Simulation summary

C on the O site complexed with P on the Si site in quartz (silica) [P3<sub>2</sub>21, no. 154] (μ<sub>tot</sub>(q = +1) = 2 μB, μ<sub>tot</sub>(q = 0) = 1 μB) was studied in r2SCAN, where its configuration-coordinate difference ΔQ between the q = +1 and q = 0 equilibrium geometries equals 1.79 amu^½ Å and its largest atomic displacement between the +1 and 0 charge states equals 0.22 angstrom.
Ir(acac)3 adsorbed on Zn-precovered Ir(111) (15.5 Zn/nm²) (1.61 nm² cell, acac: acetylacetonate) was studied in optB88-vdW//rev-vdW-DF2 (remark: the same calculation in rev-vdW-DF2 missed its lab check on clean surfaces), where its adsorption energy ΔE<sub>ads</sub> (exothermic negative) equals -0.71 eV.
Within PBEsol on HSE06 geometries, Co on the La site in hexagonal lanthanum oxide [P-3m1, no. 164] (charge 0, spin 2, about Cs symmetry, nucleus: La with 7 O at 2.36 to 2.73 Å, 3.96 Å from the atom with the most spin, mean of 2 alike) is found to have an atomic spin population (Voronoi partitioning) of 0.010 electrons.
Rh(CH<sub>2</sub>CHCH<sub>2</sub>)(CO)<sub>2</sub>* + H* -> Rh(CO)<sub>2</sub>* + CH<sub>3</sub>CHCH<sub>2</sub>* on Rh (100) was studied in optB88-vdW//rev-vdW-DF2 (remark: the same calculation in rev-vdW-DF2 missed its lab check; the saddle is only one stage's, and another may be higher; DFT didn't follow the whole path), where its activation energy relative to the separately adsorbed reactants equals 0.75 eV.
Within PBEsol, diffusion of the pair of substitutional W and a vacancy on Al sites along the Σ5 (210)[001] symmetric tilt grain boundary in L12 Al3Sc (remark: not checked against measurements) is found to have an energy of the defect at the boundary minus that of the same defect in bulk Al<sub>3</sub>Sc of -1.32 eV.
Within binary-encounter-Bethe (BEB) theory on G0W0 levels//ωB97X-D3(BJ), gaseous Co(CO)2(NO)(SMe2) (name: dicarbonyl(dimethyl sulfide)(nitrosyl)cobalt) (remark: not checked against measurements; spin-contaminated) is found to have a total electron-impact ionization cross section at 8 eV of 0.0542 Å², a total electron-impact ionization cross section at 10 eV of 0.665 Å², a total electron-impact ionization cross section at 12 eV of 1.50 Å², a total electron-impact ionization cross section at 15 eV of 2.95 Å², a total electron-impact ionization cross section at 20 eV of 7.15 Å² and a total electron-impact ionization cross section at 30 eV of 14.1 Å².
the gas-phase dissociative electron attachment e⁻ + SiCl3(NHtBu) → SiCl3 + NHtBu⁻ was studied in CCSD(T)//ωB97X-D3(BJ) (remark: not checked against measurements), where its thermochemical onset at 0 K equals 3.74 eV.
the aqueous Ga(OH)<sub>2</sub>(H<sub>2</sub>O)-AsH<sub>2</sub> + HF reaction (Ga–As cleavage, GaAs cluster model) (2 extra explicit H2O, [etchant] = 1 M, incoming ligand coordinates to the metal first) was studied in ωB97M-V/SMD//B3LYP-D4 (remark: this method missed its lab check; includes the metal's uptake of water; the metal may hold too few waters), where its Gibbs free energy of the reactant complex relative to the separated reactants at 25 °C equals -4.0 kJ/mol, its Gibbs energy of the first transition state relative to the separated reactants (Ga-F forms, Ga-O breaks and 2 H transfers, 25 °C) equals 31.0 kJ/mol, its ΔG for forming the first intermediate, with the bond unbroken and a new non-water ligand on the metal, from the separate reactants at 25 °C equals -23.8 kJ/mol, its Gibbs free energy of TS2 (3 H transfers) relative to the separated reactants at 25 °C equals 55.2 kJ/mol, its ΔG of the second intermediate vs. separated reactants (bond intact, new ligand other than H2O on the metal, 25 °C) equals 2.5 kJ/mol and its G(product complex) − G(separated reactants) at 25 °C equals -8.6 kJ/mol.
Sn substituting for In at the P core of a 30° Shockley partial in cubic indium phosphide [F-43m, no. 216] (Burgers vector 1/6⟨112⟩, line along ⟨110⟩, glide plane (111), core structure: glide set, with its core atoms paired along the line, one defect per 16.7 Å of line) was studied in r2SCAN (remark: this method missed its lab check in Si; only the best place tried, as it's hardly bound or is repelled; includes the potential of a charged line, which depends on the cell), where its dislocation binding energy of the defect with charge +1, positive if attractive equals 0.02 eV.
A Cl atom (in Cl3Si; bonded to Si) of reacted SiCl4 (split into Cl3Si (on O and Ti) and Cl (on Ti)) on pristine anatase TiO<sub>2</sub>(101) (adsorbed at an areal density of 0.86/nm²) was studied in HSE06 ΔSCF on r2SCAN+rVV10 geometries (remark: not checked against measurements; other products may be lower), where its Cl 2p3/2 core-electron binding energy shift (ΔCEBE) relative to Cl bound to Si in an isolated SiCl<sub>4</sub> molecule equals -1.16 eV.
Within r2SCAN+rVV10, the etch step (*Ge)(*Si)SiCl2 + Cl2(g) → (*Ge)SiCl3 + *SiCl (Cl2 breaking the Si-Si back bond; once the site has reacted with 1 Cl2) on Si0.5Ge0.5(100)-(2×1), with one Cl on each dimer atom (1.22 nm² cell) (remark: includes the strain of a crowded layer; one random arrangement of the alloy) is found to have a zero-point energy change upon adsorption prior to reaction of 0.01 eV and a ZPE correction to the reaction energy (separated reactants → product) of 0.04 eV.
Within HSE06 on r2SCAN geometries, an In atom (bonded to 5 O; 3.96 Å from the defect) at an O vacancy holding two H (charge +2; as one H on metal and a hydroxyl; the missing O was bonded to 4 In; nearest metals In at 1.9 Å, In at 2.4 Å, In at 2.5 Å, In at 2.9 Å and Zn at 3.5 Å) in amorphous indium zinc oxide with an atomic In:Zn ratio of 2:1 (remark: such values missed their lab check, which had only other elements; a learned potential made the glass) is found to have a ¹¹⁵In quadrupolar coupling constant C_Q of 435 MHz.
Within PBEsol, cation-codoped polar orthorhombic HfO<sub>2</sub> containing Ba (3.12% of cation sites) and Ta (6.25% of cation sites) (cell relaxed to zero stress, single Hf<sub>29</sub>Ta<sub>2</sub>BaO<sub>64</sub> SQS, all units switched together through Pbcm, oxygen penetrating the cation planes) (remark: the same calculation in r2SCAN+rVV10 missed its lab check; real films switch at far lower fields) is found to have an ideal coercive field from the steepest point of the switching energy profile, forward of 18.0 MV/cm and an intrinsic switching field from the maximum slope of the energy path, backward of 18.6 MV/cm.
Within harmonic transition-state theory on optB88-vdW//rev-vdW-DF2, SiH<sub>3</sub>CH<sub>3</sub>* → CH<sub>3</sub>* + SiH<sub>3</sub>* on silicon-terminated tetragonal MoSi<sub>2</sub>(112) with 12.1 preadsorbed O/nm² (cell cross-section 1.24 nm^2) (remark: the same calculation in rev-vdW-DF2 missed its lab check on clean surfaces' barriers; the layer has a lower arrangement that the search missed; the surface itself rearranges; may include a further rebuilding of the surface; only an estimate, as no saddle converged) is found to have a log10 of the reactive sticking probability at 300 °C, assuming no blocking by the layer of -11.8.
Within DD-r2SCAN, Mg on the Si site complexed with Mg on the Si site in 4H-silicon carbide (hk configuration on the Si sublattice, M = 5 μB (q = +1) and 4 μB (q = 0), metastable geometry in the 0 charge state) (remark: the spin is unsure; such values missed their lab check) is found to have a Franck–Condon energy E<sub>FC</sub> in final charge state +1, from the ground-state geometry of initial charge state 0 of 0.29 eV, a Huang–Rhys factor in charge state +1, starting from the geometry of charge state 0 of 4.1, an effective mode energy in charge state +1, one-dimensional +1/0 configuration coordinate of 58 meV, a Franck–Condon energy E<sub>FC</sub> in final charge state 0, from the ground-state geometry of initial charge state +1 of 0.29 eV, a Huang–Rhys factor in charge state 0, starting from the geometry of charge state +1 of 3.9 and an effective mode energy in charge state 0, one-dimensional +1/0 configuration coordinate of 64 meV.
Within HSE06 ΔSCF on r2SCAN geometries, the O atom (of those within 4 Å) whose 1s level changes most at an O vacancy holding one H (charge -1; with two electrons trapped on metals) in amorphous In-Zn oxide (In:Zn = 1:2) (remark: not checked against measurements; a learned potential made the glass; without the cell's charged background, about 0.2 eV higher per unit of positive charge; most sites may ionize in a larger cell; some sites include a lasting rearrangement of the glass; most sites are probably less stable than at charge +1) is found to have a mean O 1s core-level binding-energy shift over 24 sites (relative to the O mean in the defect-free film) of -0.25 eV, a minimum ΔE<sub>B</sub>(O 1s) over 24 sites, referenced to the mean for O in the defect-free film of -1.13 eV, an O 1s core-level binding energy shift relative to the O average in the defect-free film (maximum over 24 sites) of 0.49 eV, an O 1s core-level binding energy shift relative to the O average in the defect-free film, averaged over the 3 sites bonded to 2 In and 1 Zn of -0.77 eV, an O 1s core-level binding energy shift relative to the O average in the defect-free film, averaged over the 7 sites bonded to 2 In and 2 Zn of 0.05 eV and an O 1s core-level binding energy shift relative to the O average in the defect-free film, averaged over the 6 sites bonded to 1 In and 3 Zn of -0.16 eV.